Calculated properties

HSE06 + one-dimensional multiphonon theory run on tetragonal TiSrO3 in I4/mcm, No. 140, Au_Ti, net spin moment: 0 μB for charge +1, 1 μB for charge 0 (remark: one charge is never the lowest (negative U); the carrier changes its orbital on the way; depends on the cell's size; may include a distortion of the host itself; from an extrapolated curve; other routes probably dominate; such values missed their lab check badly, and real capture can be far faster) finished: direct MPE electron capture cross section at 300 K (initial charge +1) = 1.8e-16 cm², direct MPE electron capture cross section at 150 K (initial charge +1) = 3.1e-16 cm², direct MPE electron capture cross section at 450 K (initial charge +1) = 1.3e-16 cm², C_n (300 K, direct multiphonon capture, defect charge q = +1 before capture) = 2.1e-09 cm³/s, activation energy of the electron capture cross-section near 300 K, charge state +1 = -0.02 eV
HISS + one-dimensional multiphonon theory with HSE06 coupling run on wurtzite AlN in P63mc, interstitial O, net spin 0 μB at charge 0 and 1 μB at charge -1 (remark: one charge is never the lowest (negative U); the carrier changes its orbital on the way; one vibration describes it poorly; other routes probably dominate; such values missed their lab check badly, and real capture can be far faster) finished: direct MPE hole capture cross section at 300 K (initial charge -1) = 4.9e-19 cm²
r²SCAN + one-dimensional multiphonon theory with HSE06 coupling run on β-Ga2O3 in C2/m, Ti on Ga's site next to interstitial H, on the Ga site with 6 O neighbours at a mean 2.00 Å, net spin 0 μB at charge +2 and 1 μB at charge +1, in a metastable form at charge +1 (remark: the pair isn't bound at some charges; from an extrapolated curve; other routes probably dominate; such values missed their lab check badly, and real capture can be far faster) finished: direct MPE electron capture cross section at 300 K (initial charge +2) = 4.5e-17 cm²
r²SCAN + one-dimensional multiphonon theory with HSE06 coupling run on rutile SnO2 in P42/mnm, No. 136, Mo_Sn, net spin moment: 0 μB for charge +2, 1 μB for charge +1 (remark: other routes probably dominate; depends on where the coupling is taken; such values missed their lab check badly, and real capture can be far faster) finished: direct MPE hole capture cross section at 300 K (initial charge +1) = 6.4e-21 cm²
r²SCAN + one-dimensional multiphonon theory with HSE06 coupling run on 4H-SiC in P63mc, Mg on Si's site next to Si on C's site, on the quasi-cubic site of C and the quasi-cubic site of Si, net spin 1 μB at charge +3 and 2 μB at charge +2 (remark: it has rearranged away from the named sites; one charge is never the lowest (negative U); one vibration describes it poorly; other routes probably dominate; such values missed their lab check badly, and real capture can be far faster) finished: direct MPE electron capture cross section at 300 K (initial charge +3) = 3.3e-21 cm²
DD-r²SCAN + one-dimensional multiphonon theory with HSE06 coupling run on CuAu-I ordered InGaAs2 in P-4m2, Cu on Ga's site, net spin 1 μB at charge -1 and 0 μB at charge -2 (remark: from an extrapolated curve; other routes probably dominate; such values missed their lab check badly, and real capture can be far faster) finished: direct MPE hole capture cross section at 300 K (initial charge -2) = 2.6e-22 cm²
DD-r²SCAN + one-dimensional multiphonon theory with HSE06 coupling run on monoclinic ZrO2 in P21/c, No. 14, Pd_Zr, net spin moment: 2 μB for charge +2, 1 μB for charge +1, metastable defect configuration for charge +1 (remark: the same atoms are lower as another defect; the host also self-traps holes; such values missed their lab check badly, and real capture can be far faster) finished: direct MPE hole capture cross section at 300 K (initial charge +1) = 2.5e-17 cm²
HISS + one-dimensional multiphonon theory with HSE06 coupling run on alpha-Al2O3, V_O–C_Al pair, net spin moment: 0 μB for charge +1, 1 μB for charge 0, metastable defect configuration for charge +1 (remark: it has rearranged away from the named sites; one charge is never the lowest (negative U); such values missed their lab check badly, and real capture can be far faster) finished: direct MPE hole capture cross section at 300 K (initial charge 0) = 1.6e-22 cm²
HSE06 + one-dimensional multiphonon theory run on ordered Hf0.5Zr0.5O2 in Pc, No. 7, S_O, O site, 2 Hf + 1 Zr neighbours at a mean 2.11 Å, net moment 0 μB at charge +4 and 1 μB at charge +3, metastable form at charge +4 (remark: it has rearranged away from the named sites; one charge is never the lowest (negative U); the host also self-traps holes; the repulsion is overstated; such values missed their lab check badly, and real capture can be far faster) finished: direct MPE hole capture cross section at 300 K (initial charge +3) = 1.2e-19 cm², direct MPE hole capture cross section at 150 K (initial charge +3) = 4.9e-21 cm², direct MPE hole capture cross section at 450 K (initial charge +3) = 5.1e-19 cm², direct multiphonon hole capture coefficient at 300 K for the defect in charge state +3 = 9e-13 cm³/s, thermal activation energy of σ_p near 300 K, hole capture by the defect in charge state +3 = 0.10 eV
DD-r²SCAN + one-dimensional multiphonon theory with HSE06 coupling run on hexagonal La2O3 in P-3m1, N on O's site, net spin 0 μB at charge +1 and 1 μB at charge 0, in a metastable form at charge 0 (remark: one charge is never the lowest (negative U); from an extrapolated curve; such values missed their lab check badly, and real capture can be far faster) finished: direct MPE electron capture cross section at 300 K (initial charge +1) = 2.7e-14 cm²
HSE06 + one-dimensional multiphonon theory run on ZnSe, Ti_Zn, net spin moment: 1 μB for charge +1, 2 μB for charge 0 (remark: other routes probably dominate; depends on where the coupling is taken; such values missed their lab check badly, and real capture can be far faster) finished: direct MPE electron capture cross section at 300 K (initial charge +1) = 2.2e-21 cm², direct MPE electron capture cross section at 150 K (initial charge +1) = 1.6e-23 cm², direct MPE electron capture cross section at 450 K (initial charge +1) = 4.4e-20 cm², C_n (300 K, direct multiphonon capture, defect charge q = +1 before capture) = 7e-14 cm³/s, activation energy of the electron capture cross-section near 300 K, charge state +1 = 0.20 eV
HISS + one-dimensional multiphonon theory with HSE06 coupling run on ZnO, Mo_Zn, net spin moment: 1 μB for charge +3, 2 μB for charge +2 (remark: other routes probably dominate; the repulsion is overstated; such values missed their lab check badly, and real capture can be far faster) finished: direct MPE hole capture cross section at 300 K (initial charge +2) = 3.9e-23 cm²
r²SCAN + one-dimensional multiphonon theory with HSE06 coupling run on BN in F-43m, No. 216, vanadium at the B position, net spin moment: 0 μB for charge +2, 1 μB for charge +1 (remark: depends on where the coupling is taken; such values missed their lab check badly, and real capture can be far faster) finished: direct MPE hole capture cross section at 300 K (initial charge +1) = 3.1e-24 cm²
HSE06 + one-dimensional multiphonon theory run on GaN, N_i–In_Ga pair, net spin moment: 1 μB for charge +2, 2 μB for charge +1 (remark: the pair isn't bound at some charges; depends on where the coupling is taken; such values missed their lab check badly, and real capture can be far faster) finished: direct MPE hole capture cross section at 300 K (initial charge +1) = 1.5e-17 cm², direct MPE hole capture cross section at 150 K (initial charge +1) = 2e-18 cm², direct MPE hole capture cross section at 450 K (initial charge +1) = 3.7e-17 cm², direct multiphonon hole capture coefficient at 300 K for the defect in charge state +1 = 1.5e-10 cm³/s, thermal activation energy of σ_p near 300 K, hole capture by the defect in charge state +1 = 0.07 eV
HSE06 + one-dimensional multiphonon theory run on monoclinic HfO2 in P21/c, Sn on Hf's site next to Ta on Hf's site, net spin 1 μB at charge 0 and 0 μB at charge -1 (remark: one charge is never the lowest (negative U); such values missed their lab check badly, and real capture can be far faster) finished: direct MPE electron capture cross section at 300 K (initial charge 0) = 2.8e-15 cm², direct MPE electron capture cross section at 150 K (initial charge 0) = 2.2e-15 cm², direct MPE electron capture cross section at 450 K (initial charge 0) = 4.1e-15 cm², C_n (300 K, direct multiphonon capture, defect charge q = 0 before capture) = 2.7e-08 cm³/s, activation energy of the electron capture cross-section near 300 K, charge state 0 = 0.02 eV
HSE06 + one-dimensional multiphonon theory run on ZnGaInO4 in P2/m, No. 10, Sn_In–N_O pair, cation-ordered cell, In site with 6 O neighbours (mean In–O 2.19 Å), O site with 1 Ga + 3 In neighbours (mean 2.15 Å), total moment 1 μB at q = +1 and 0 μB at q = 0 (remark: the pair isn't bound at some charges; other routes probably dominate; such values missed their lab check badly, and real capture can be far faster) finished: direct MPE electron capture cross section at 300 K (initial charge +1) = 7.6e-20 cm², direct MPE electron capture cross section at 150 K (initial charge +1) = 2.6e-20 cm², direct MPE electron capture cross section at 450 K (initial charge +1) = 1.8e-19 cm², C_n (300 K, direct multiphonon capture, defect charge q = +1 before capture) = 1.8e-12 cm³/s, activation energy of the electron capture cross-section near 300 K, charge state +1 = 0.05 eV